Computed values

compound, space group, system, method, remark, result
surface Si vacancy on Si-terminated NiSi(011) (MnP structure), -, "ideal cut, lowest-energy termination", r²SCAN, this method missed its lab check on pure metals' adatoms; a lower path may exist, "migration barrier perpendicular to [100] 1.48 eV; Q⊥ (E_f + Em) for diffusion perpendicular to [100], stoichiometric crystal at 300 °C 2.07 eV"
Al3V, I4/mmm, "V on Al's site paired with one Al vacancy, D022 structure", RPBE, the same calculation in r2SCAN missed its lab check on diffusion in compounds; uses lower magnetic states in which it wasn't relaxed, "Em in the basal plane 1.07 eV; Q⊥c (formation plus migration), stoichiometric crystal at 300 °C 3.61 eV; Em (⊥ c) from the lowest metastable minimum on the path 0.62 eV; migration energy Em (∥ c) 1.24 eV; activation energy for diffusion along c (formation + migration), stoichiometric crystal at 300 °C 3.78 eV"
hcp ruthenium, -, "vacancy-mediated Si diffusion on the Ru sublattice, path: the lowest for long-range travel", RPBE, -, migration barrier 1.62 eV
tantalum carbide (TaC), "Fm-3m, no. 225", "Cu diffusion via vacancies, on C's site, paired with a vacancy of C", HSE06 on r2SCAN geometries, not checked against measurements; a hybrid on so coarse a k-mesh is unreliable in a metal; activation energies built on it missed their lab check, migration energy for three-dimensional diffusion 2.90 eV
beta-gallium oxide, "C2/m, no. 12", "Ni diffusing interstitially, path: the lowest for long-range travel along one line, charge +2", GGA-PBEsol, not checked against measurements, migration barrier 0.43 eV
C54-titanium disilicide, -, "vacancy-mediated Ge diffusion on the Ti sublattice, path: the lowest for long-range travel along one line", GGA-PBEsol, not checked against measurements, migration barrier 3.45 eV
Nb4N3, I4/mmm, "W migration by the vacancy mechanism, on Nb's site, paired with a vacancy of Nb", PBEsol on r2SCAN geometries, not checked against measurements; activation energies built on it missed their lab check, "barrier to migration parallel to the (001) plane 3.76 eV; upper bound on the migration barrier for three-dimensional diffusion 4.76 eV; highest saddle-point energy for solute jumps, relative to the most stable solute–vacancy pair 3.76 eV"
alpha-quartz silica, "P3_221, no. 154", "P diffusing interstitially, path: the lowest for long-range travel along one line, charge -1", r²SCAN, not checked against measurements, migration barrier 1.35 eV
hafnium nitride (HfN), "Fm-3m, no. 225", "Ru diffusion via vacancies, on Hf's site, paired with a vacancy of Hf", PBEsol on r2SCAN geometries, not checked against measurements; a lower path may be missing; activation energies built on it missed their lab check, "migration energy for three-dimensional diffusion 2.75 eV; highest saddle-point energy for solute jumps, relative to the most stable solute–vacancy pair 2.77 eV"
silicon adatom on the mixed iridium–silicon termination of MnP-type IrSi(010), -, ideal cut, RPBE, "the same calculation in r2SCAN missed its lab check on pure metals' adatoms; the perfect crystal would probably distort at 0 K; this ideal face wouldn't be stable in equilibrium; the crystal distorts easily, so it may depend on the cell", migration barrier parallel to [100] 0.63 eV; migration barrier perpendicular to [100] 0.89 eV
Mo3Al, "Pm-3n, no. 223", paired Mo and Al vacancies, RPBE, the same calculation in r2SCAN missed its lab check on diffusion in compounds; a lower path may exist, "migration barrier 1.47 eV; sum of defect formation energy and migration barrier, stoichiometric crystal at 300 °C 7.37 eV"
diffusion of the Sc vacancy along the coincidence interface of Al3Sc(111) with N-terminated TiN(111), -, "matched at 1:4 surface cells, rotated by 0°, TiN strained by -3.4% and -3.4%", RPBE, the same calculation in r2SCAN missed its lab check; an idealized interface, "Em along [10-1] 2.41 eV; Em along [-12-1] 2.41 eV; minimum migration barrier over directions, relative to the bulk value -0.82 eV; migration barrier in the easiest direction minus the bulk's, plus the segregation energy -1.26 eV"
PdAl, "P2_13, no. 198", paired Pd and Al vacancies, RPBE, the same calculation in r2SCAN missed its lab check on diffusion in compounds, "migration barrier 0.72 eV; sum of defect formation energy and migration barrier, stoichiometric crystal at 300 °C 3.58 eV"
tungsten carbide (WC), "P-6m2, no. 187", Ru diffusing interstitially, r²SCAN, not checked against measurements, "barrier to migration parallel to the (001) plane 0.90 eV; upper bound on the migration barrier for three-dimensional diffusion 3.53 eV; solution energy at the highest saddle point, relative to bulk Ru 11.84 eV"
diplatinum silicide (Pt2Si), "I4/mmm, no. 139", Pt_i defect, RPBE, the same calculation in r2SCAN missed its lab check on diffusion in compounds, "Em in the basal plane 0.81 eV; Q⊥c (formation plus migration), stoichiometric crystal at 300 °C 3.37 eV; migration energy Em (∥ c) 0.81 eV; activation energy for diffusion along c (formation + migration), stoichiometric crystal at 300 °C 3.37 eV"
InGaZnO4, P2/m, "Au migration by the interstitial mechanism, with its cations ordered, path: the lowest for long-range travel along one line, charge +1", HSE, depends on the cell's size; not checked against measurements, migration barrier 0.96 eV
cubic diamond (carbon), -, "H diffusing interstitially, path: the lowest for long-range travel, charge -1", r²SCAN, -, migration barrier 2.46 eV
wurtzite gallium nitride, -, "Pt diffusing interstitially, path: the lowest for long-range travel within one plane, charge 0", r²SCAN, not checked against measurements, "migration barrier 1.17 eV; pressure derivative of the migration barrier, dE_m/dP 1.0 Å³; ∂Em/∂ε_biax in the (001) plane, tensile strain positive -55 meV/%; lowest (signed) strain coefficient of the migration energy among orientations, under uniaxial tension along [100] -61 meV/%; max. dE_m/dε over orientations (uniaxial stress ∥ [100], tensile ε > 0) 67 meV/%"
zinc-blende Si0.5Ge0.5, -, "Hf diffusing interstitially, an ordered alloy, path: the lowest for long-range travel, charge +1", r²SCAN, a change of spin could lower the barrier; not checked against measurements, "migration barrier 2.14 eV; pressure derivative of the migration barrier, dE_m/dP 11.9 Å³; ∂Em/∂ε_biax in the (001) plane, tensile strain positive -81 meV/%; lowest (signed) strain coefficient of the migration energy among orientations, under uniaxial tension along [110] -66 meV/%; max. dE_m/dε over orientations (uniaxial stress ∥ [110], tensile ε > 0) -12 meV/%"
Cu adatom on Al-terminated θ-CuAl2(001), -, "ideal cut, lowest-energy termination", r²SCAN, this method missed its lab check on pure metals' adatoms, "migration barrier 0.53 eV; activation energy Q for diffusion, formation plus migration, at exact stoichiometry and 300 °C 1.18 eV"
diffusion of the W vacancy along the (114)[1-10] symmetric tilt grain boundary in C11b WSi2, -, -, GGA-PBEsol, not checked against measurements, "Em along [1-10] 3.32 eV; Em along [22-1] 3.32 eV; minimum migration barrier over directions, relative to the bulk value -2.70 eV; migration barrier in the easiest direction minus the bulk's, plus the segregation energy -3.99 eV"
molybdenum (Mo), "Im-3m, no. 229", "vacancy-mediated Cu diffusion on the Mo sublattice, path: the lowest for long-range travel", GGA-PBEsol, -, migration barrier 1.28 eV
scandium trialuminide (Al3Sc), "Pm-3m, no. 221", "W diffusion via vacancies, on Al's site, paired with a vacancy of Al", optB86b-vdW on r2SCAN geometries, not checked against measurements; activation energies built on it missed their lab check, "migration energy for three-dimensional diffusion 2.13 eV; highest saddle-point energy for solute jumps, relative to the most stable solute–vacancy pair 2.13 eV"
bixbyite indium oxide, "Ia-3, no. 206", "vacancy-mediated F diffusion on the O sublattice, path: the lowest for long-range travel, charge +3", HSE, the pair may not be bound; not checked against measurements, migration barrier 1.09 eV